First-principles data

Crystal, Symmetry, Case, Functional, Remark, Result
Si2GeSn, P-4m2, -1.2% biaxial strain in the (001) plane, PET-OMat-S (machine-learned potential), without LO-TO splitting, highest optical phonon frequency at Γ 369 cm⁻¹
tetragonal Ge2Rh2Y, "I4/mmm, #139", -, DFT-r2SCAN, doubtful: it includes the strain energy of another functional's geometry, E_form -0.97 eV atom⁻¹